Calculated properties

Q: What does r²SCAN give for Ti3TaIn2 [P4/mmm]?
A: The K0 is 111 GPa.

Task: estimate the r²SCAN result for Zn₂RuCa₂ [Immm, No. 71].
Answer: K0 50 GPa

Task: estimate the r²SCAN result for YCo2P2 [I4/mmm].
Answer: K0 155 GPa

Task: estimate the r²SCAN result for SrMg9Ir2 [I41/amd].
Answer: K0 53 GPa

Task: estimate the r²SCAN result for tetragonal γ-lithium metaaluminate.
Answer: K0 101 GPa

Q: What does r²SCAN give for Zn₃Cu₂V [P4/mmm, No. 123]?
A: The K0 is 129 GPa.

Q: What does r²SCAN give for Y3Au2In [P4/mmm]?
A: The K0 is 81 GPa.

Q: What does r²SCAN give for GaZn₄Sr₅ [P4/mmm, No. 123]?
A: The K0 is 29 GPa.

Task: estimate the r²SCAN result for GaNi₂Ti₂ [P4/mbm, No. 127].
Answer: K0 164 GPa

Q: What does r²SCAN+rVV10 give for C₂₀H₂₄Mo₂N₂O₈ [P-1, No. 2]?
A: The K0 is 14 GPa.

Q: What does r²SCAN give for Sn₂FeCa₂ [C2/m, No. 12]?
A: The K0 is 50 GPa.

Task: estimate the r²SCAN result for gamma-calcium metaphosphate.
Answer: K0 66 GPa

Q: What does r²SCAN+rVV10 give for C₁₄H₁₄N₂NiO₅S₂ [P-1, No. 2]?
A: The K0 is 15 GPa.

Task: estimate the r²SCAN result for IrCa₇N₆ [Ibam, No. 72].
Answer: K0 91 GPa

Q: What does r²SCAN give for CoSn-type iron monostannide?
A: The K0 is 95 GPa.

Q: What does r²SCAN give for Y4RhBi [P21/m]?
A: The K0 is 54 GPa.

Task: estimate the r²SCAN result for AuBiOS [C2/m, No. 12].
Answer: K0 52 GPa

In experiments on KH2PO4 (tetragonal, I-42d), the bulk modulus is 27 GPa (298 K, Reuss value from single-crystal elastic constants).
Task: estimate the r²SCAN result for monopotassium phosphate (KH₂PO₄) [Fdd2, No. 43].
Answer: K0 29 GPa

Task: estimate the r²SCAN result for Cu₆CaSi₂ [P4/mmm, No. 123].
Answer: K0 118 GPa

Task: estimate the r²SCAN result for Ga₃La [C2/m, No. 12].
Answer: K0 73 GPa

Task: estimate the r²SCAN result for Ni₃W [I4/mmm, No. 139].
Answer: K0 274 GPa

Task: estimate the r²SCAN result for Zn₆CuZr₂ [P-3m1, No. 164].
Answer: K0 113 GPa

Task: estimate the r²SCAN+rVV10 result for CuRhSr₂ [R3m, No. 160].
Answer: K0 29 GPa

Q: What does r²SCAN give for PdMg₇ [R-3m, No. 166]?
A: The K0 is 50 GPa.

Task: estimate the r²SCAN result for W₈NbTa₂ [C2/m, No. 12].
Answer: K0 283 GPa

Q: What does r²SCAN give for Cu2GaS3 [Cc]?
A: The K0 is 86 GPa.

Task: estimate the r²SCAN result for Ni₂YP₂ [I4/mmm, No. 139].
Answer: K0 156 GPa

Task: estimate the r²SCAN+U result for NiAgP₄O₁₂ [C2/c, No. 15].
Answer: K0 57 GPa

Q: What does r²SCAN give for Ni₃GeB [P6₃/mmc, No. 194]?
A: The K0 is 204 GPa.

Q: What does r²SCAN give for YbSb₂S₄ [Pnma, No. 62]?
A: The K0 is 29 GPa.

Q: What does r²SCAN+rVV10 give for AlLiP₂S₆ [C2/c, No. 15]?
A: The K0 is 26 GPa.

Q: What does r²SCAN give for SrFe2Ga9 [P6/mmm]?
A: The K0 is 81 GPa.